{"formula": "wurtz-stannite AgCd2GaSe4", "sg": "Pmn21", "xc": "r²SCAN with spin–orbit coupling", "remark": "The undoped crystal's own electrons and holes change the coefficient by 10 μV/K or more up to 10¹⁸ per cm³ at 900 K, and the second set's often at heavier doping and lower temperature too. Those values hang on the gap, and on giving electrons and holes the same relaxation time. r2SCAN usually makes a gap too narrow. HSE06 gives these bands a gap of 1.46 eV", "600 K thermoelectric power (TEP) without doping [μV K⁻¹]": -661, "900 K thermoelectric power (TEP) without doping [μV K⁻¹]": -458}